DFT results

Task: estimate the HSE result for a neutral missing Tl atom in TlKRb₂I₄ (P2/m) (periodic cell with 32 atoms) (remark: doubtful: the run may have ended in a false, metastable or unconverged electronic or spin state).
Answer: calculated gap between the highest occupied and lowest unoccupied levels 0.000 eV

Q: What does r²SCAN give for an Au dopant on a Li site in ferroelectric NbLiO₃ (R3c) (1/8 substitution)?
A: The substitution energy is 5.74 eV.

Task: estimate the HSE result for CaHOF (Pmn2₁).
Answer: calculated VBM–CBM gap 6.91 eV

Q: What does r²SCAN give for Sb substituting for Bi in CaScBi2 (R-3m) (1 in 14)?
A: The cell parameter a is 4.360 Å, the length of lattice vector c is 22.13 Å, the ⟨dNN⟩ (dopant site, 6-fold coordination) is 3.063 Å and the volume change per atom is -0.418 %.

Task: estimate the HISS result for the (010) surface of BiGaO3 (Pmc21) (11.8 Å film).
Answer: IP 6.36 eV

Task: estimate the HISS result for TaPt8 (I4/mmm).
Answer: DOS within ~0.2 eV of EF 0.631 states/eV per atom

Q: What does SevenNet-0 (machine-learned potential) give for Ni₂PdFe₂Mn (110) (P4/mmm) (7.4 Å thick layer)?
A: The surface formation energy is 1.52 J/m².

Task: estimate the HISS result for the (110) surface of Zr4ZnIn (C2/m) (14.5 Å film).
Answer: vacuum work function 3.77 eV

Task: estimate the HISS result for a (110) slab of IrMnTi₄ (about 8 Å thick, with platinum in place of the outermost iridium).
Answer: calculated VBM–CBM gap 0.00 eV

Q: What does HISS give for Zn₂Lu (110) (Imma) (9.1 Å thick layer)?
A: The DOS within ~0.2 eV of EF is 0.443 states/eV per atom.

Task: estimate the mTASK result for the (001) surface of ZnSi2O5 (Cmcm) (4.9 Å film).
Answer: CBM depth below vacuum 2.05 eV

Task: estimate the GGA-PBEsol result for ZnIr₂Hf (Fm3̄m) (remark: doubtful).
Answer: DOS within ~0.4 eV of EF 0.169 states/eV per atom